CoCl₂(101̄4) surface, reaction Co* + Cl* + CH4(g) → Co(CH3)* + HCl(g) at a top Co atom (originally bonded to 5 Cl), surface area of 1.49 nm² per cell; RPBE//r²SCAN+rVV10 (remark: not checked against measurements; another spin state is close in energy); reaction energy of ligand uptake 2.30 eV
the gas-phase reaction Nb(NtBu)(NEt2)3 + H2 → Nb(NtBu)H(NEt2)2 + HNEt2; PBE0-D3(BJ) (remark: not checked against measurements); enthalpy of activation at 298 K (one step, relative to separated reactants) 101.4 kJ mol⁻¹; entropy of activation at 298 K and 1 bar (elementary step, from separated reactants) -133 J/(mol K)
gaseous Se(iBu)Cl; PBE0-D3(BJ); μ 2.36 D; HOMO energy level -6.47 eV; calculated HOMO-LUMO separation 4.58 eV; zero-point vibrational energy 324.5 kJ mol⁻¹; S° at T = 298 K 388 J/(mol K); strongest IR band position (harmonic) 3038 cm⁻¹
rutile-structured TiO₂ with Al-for-Ti and F-for-O substitutions (1 and 1, respectively, per 8-f.u. supercell), lowest-energy configuration found, (001) film under +2% biaxial strain, space group Cm, ideal rutile axes with a ≤ b; r²SCAN+rVV10 (remark: this method missed its lab check; the cell is polar, so this may be a frozen ferroelectric's response; r2SCAN+rVV10 missed a lab check of how strain shifts anatase's soft mode; undoped rutile TiO2 comes out much too soft); soft-mode frequency along the a axis 86 cm⁻¹; b-axis soft-mode frequency 86 cm⁻¹; c-axis soft-mode frequency 100 cm⁻¹; relative contribution of the soft mode to the lattice dielectric constant along a 0.16; soft-mode share of the b-axis lattice permittivity 0.16; soft-mode fraction of the ionic dielectric constant along c 0.39
zinc-blende GaAs, Te incorporated on the As sublattice (Te_As), q = +1, defect density 1×10²⁰ cm⁻³, without phonon-carrier scattering; PBEsol (partly with r²SCAN force constants) + T-matrix and Boltzmann transport (remark: the same calculation in r2SCAN missed its lab check on dopants that give free carriers; the defect's scattering is probably a little low); average inverse phonon lifetime due to defects at 0.5 THz 0.013 ns⁻¹; average inverse phonon lifetime due to defects at 1 THz 0.35 ns⁻¹; average inverse phonon lifetime due to defects at 1.5 THz 7.6 ns⁻¹; average inverse phonon lifetime due to defects at 2 THz 31 ns⁻¹; average inverse phonon lifetime due to defects at 3 THz 15 ns⁻¹; average inverse phonon lifetime due to defects at 4 THz 15 ns⁻¹
8-formula-unit anatase TiO₂ cell containing 2 Dy_Ti and 1 oxygen vacancy (V_O), most stable of the configurations tested, unstressed P1 structure, axes as in ideal anatase with a ≤ b, single-domain constant-strain values at 0 K; r²SCAN+rVV10 with PBEsol's Born charges and ε∞ (remark: this method missed its lab check; the anatase cell is probably only metastable; the anatase cell is partly reconstructed); mean zero-frequency dielectric permittivity ε(0) 20.8; static κ along the a axis 16.9; zero-frequency dielectric constant for E ∥ b 23.5; static permittivity εc 22.0
β-Si₃N₄, Zr incorporated on the Si sublattice (Zr_Si), spin-polarized, total moment 1 μB at charge state -1 and 0 μB at charge state -2; HISS; ΔQ in the one-dimensional configuration coordinate diagram (-1/-2) 2.39 amu^½ Å; maximum ionic displacement between the -1 and -2 charge states 0.24 angstrom
loss of the allyl radical from gaseous Cu(C3H5); B2GP-PLYP-D3(BJ)//ωB97X-D3(BJ) (remark: not checked against measurements); BDE(0 K) 1.84 eV